the antifluorite K2S (111)/tetragonal ZnCN2 (100) interface was studied in r2SCAN+rVV10 with HSE06 band edges, where its valence band lineup (film measured from the substrate) equals 1.27 eV and its conduction band lineup (film measured from the substrate) equals -0.295 eV. the rhombohedral ZrCl2 (0001)/cubic InP (110) interface was studied in r2SCAN+rVV10 with HSE06 band edges, where its valence band lineup (film measured from the substrate) equals 1.10 eV and its conduction band lineup (film measured from the substrate) equals 1.08 eV. Within r2SCAN+rVV10 with HSE06 band edges, the orthorhombic InGaN2 (010) [wurtzite (10-10)]/α-CdP2 (100) interface is found to have a valence band lineup (film measured from the substrate) of -0.640 eV and a conduction band lineup (film measured from the substrate) of -1.16 eV. the cubic ZnAl2O4 (110)/cubic InP (110) interface was studied in r2SCAN+rVV10 with HSE06 band edges, where its valence band lineup (film measured from the substrate) equals -2.98 eV and its conduction band lineup (film measured from the substrate) equals 1.67 eV. the cubic KBr (100)/tetragonal LaOBr (001) interface was studied in r2SCAN+rVV10 with HSE06 band edges, where its valence band lineup (film measured from the substrate) equals 1.19 eV and its conduction band lineup (film measured from the substrate) equals 1.68 eV. the cubic KMgF3 (100)/cubic SrSe (100) interface was studied in r2SCAN+rVV10 with HSE06 band edges, where its valence band lineup (film measured from the substrate) equals -4.82 eV and its conduction band lineup (film measured from the substrate) equals 2.03 eV. the cubic PbS (100)/tetragonal Ba2SnO4 (001) interface was studied in r2SCAN+rVV10 with HSE06 band edges, where its valence band lineup (film measured from the substrate) equals 2.55 eV and its conduction band lineup (film measured from the substrate) equals -1.43 eV. Within r2SCAN+rVV10 with HSE06 band edges, the A-type Nd2O3 (0001)/orthorhombic P (010) interface (remark: 4f levels left out) is found to have a valence band lineup (film measured from the substrate) of -2.19 eV and a conduction band lineup (film measured from the substrate) of 2.69 eV. Within r2SCAN+rVV10 with HSE06 band edges, the α-SeO2 (100)/trigonal SiO2 (10-10) interface is found to have a valence band lineup (film measured from the substrate) of 1.95 eV and a conduction band lineup (film measured from the substrate) of -0.895 eV. the cubic Li2S (111)/trigonal CaZn2P2 (0001) interface was studied in r2SCAN+rVV10 with HSE06 band edges, where its valence band lineup (film measured from the substrate) equals -2.74 eV and its conduction band lineup (film measured from the substrate) equals 0.0863 eV. Within r2SCAN+rVV10 with HSE06 band edges, the hexagonal WS2 (0001)/cubic SrF2 (111) interface is found to have a valence band lineup (film measured from the substrate) of 4.24 eV and a conduction band lineup (film measured from the substrate) of -3.32 eV. Within r2SCAN+rVV10 with HSE06 band edges, the monoclinic AlWO4 (20-1)/tetragonal AlInP2 (100) [zincblende (110)] interface is found to have a valence band lineup (film measured from the substrate) of -0.705 eV and a conduction band lineup (film measured from the substrate) of -0.562 eV. the tetragonal BiOBr (001)/cubic MgSe2 (100) interface was studied in r2SCAN+rVV10 with HSE06 band edges, where its valence band lineup (film measured from the substrate) equals -2.04 eV and its conduction band lineup (film measured from the substrate) equals -1.91 eV. the tetragonal LaOCl (001)/cubic InP (100) interface was studied in r2SCAN+rVV10 with HSE06 band edges, where its valence band lineup (film measured from the substrate) equals -2.76 eV and its conduction band lineup (film measured from the substrate) equals 1.46 eV. Within r2SCAN+rVV10 with HSE06 band edges, the cubic CdSe (110)/SiC (110) (F-43m) interface is found to have a valence band lineup (film measured from the substrate) of 0.0539 eV and a conduction band lineup (film measured from the substrate) of -0.780 eV. the cubic NaF (100)/tetragonal Rb2HgO2 (001) interface was studied in r2SCAN+rVV10 with HSE06 band edges, where its valence band lineup (film measured from the substrate) equals -4.15 eV and its conduction band lineup (film measured from the substrate) equals 1.29 eV. Within r2SCAN+rVV10 with HSE06 band edges, the cubic NaF (100)/tetragonal BaHI (001) interface is found to have a valence band lineup (film measured from the substrate) of -2.31 eV and a conduction band lineup (film measured from the substrate) of 3.03 eV. the cubic KMgF3 (100)/tetragonal LaCuOSe (102) interface was studied in r2SCAN+rVV10 with HSE06 band edges, where its valence band lineup (film measured from the substrate) equals -5.07 eV and its conduction band lineup (film measured from the substrate) equals 2.10 eV. Within r2SCAN+rVV10 with HSE06 band edges, the cubic LiCl (100)/triclinic HfZrO4 (001) [baddeleyite (001)] interface is found to have a valence band lineup (film measured from the substrate) of -0.368 eV and a conduction band lineup (film measured from the substrate) of 2.16 eV. Within r2SCAN+rVV10 with HSE06 band edges, Fm-3m LiCl(100) on F-43m BN(110), fit 2 is found to have a valence band lineup (film measured from the substrate) of -0.550 eV and a conduction band lineup (film measured from the substrate) of 1.55 eV. the rock-salt LiI (100)/cubic PbS (100) interface was studied in r2SCAN+rVV10 with HSE06 band edges, where its valence band lineup (film measured from the substrate) equals -0.873 eV and its conduction band lineup (film measured from the substrate) equals 3.65 eV. Within r2SCAN+rVV10 with HSE06 band edges, the hexagonal BeO (10-10)/olivine-type BeAl2O4 (100) interface is found to have a valence band lineup (film measured from the substrate) of -1.40 eV and a conduction band lineup (film measured from the substrate) of -0.213 eV. Within r2SCAN+rVV10 with HSE06 band edges, the tetragonal BiOCl (001)/zinc-blende ZnTe (100) interface is found to have a valence band lineup (film measured from the substrate) of -3.43 eV and a conduction band lineup (film measured from the substrate) of -2.10 eV. Within r2SCAN+rVV10 with HSE06 band edges, the rock-salt LiF (100)/tetragonal PbTiO3 (100) interface is found to have a valence band lineup (film measured from the substrate) of -3.80 eV and a conduction band lineup (film measured from the substrate) of 5.20 eV. the rock-salt LiF (100)/trigonal La2O2S (01-11) interface was studied in r2SCAN+rVV10 with HSE06 band edges, where its valence band lineup (film measured from the substrate) equals -4.01 eV and its conduction band lineup (film measured from the substrate) equals 3.75 eV. Within r2SCAN+rVV10 with HSE06 band edges, Fm-3m SrF2(111) on Cmce LaOS(111), fit 2 is found to have a valence band lineup (film measured from the substrate) of -5.88 eV and a conduction band lineup (film measured from the substrate) of 0.680 eV. Within r2SCAN+rVV10 with HSE06 band edges, the hexagonal ZnO (11-20)/tetragonal CuBSe2 (101) interface is found to have a valence band lineup (film measured from the substrate) of -1.90 eV and a conduction band lineup (film measured from the substrate) of -1.72 eV. the trigonal Si3N4 (10-10)/tetragonal Si3Ge (112) [diamond structure (110)] interface was studied in r2SCAN+rVV10 with HSE06 band edges, where its valence band lineup (film measured from the substrate) equals -1.71 eV and its conduction band lineup (film measured from the substrate) equals 3.61 eV. Within r2SCAN+rVV10 with HSE06 band edges, the cubic LiBr (100)/tetragonal Ga2AsP (001) [zincblende (100)] interface is found to have a valence band lineup (film measured from the substrate) of -2.55 eV and a conduction band lineup (film measured from the substrate) of 1.82 eV. the cubic CeO2 (111)/trigonal MgBe2N2 (0001) interface was studied in r2SCAN+rVV10 with HSE06 band edges, where its valence band lineup (film measured from the substrate) equals -2.07 eV and its conduction band lineup (film measured from the substrate) equals -4.02 eV. Within r2SCAN+rVV10 with HSE06 band edges, the cubic KCl (100)/tetragonal PbTiO3 (100) interface is found to have a valence band lineup (film measured from the substrate) of -1.53 eV and a conduction band lineup (film measured from the substrate) of 2.21 eV. Fm-3m CaF2(110) on R-3m CdCN2(11-20) was studied in r2SCAN+rVV10 with HSE06 band edges, where its valence band lineup (film measured from the substrate) equals -4.12 eV and its conduction band lineup (film measured from the substrate) equals 1.78 eV.